With LAK, we obtain for Mg4Ag3PtSb4 (P-43m) (remark: doubtful) a MgPtSb–MgAgSb mixing energy (F-43m endmembers as reference) of -2.376 meV atom⁻¹.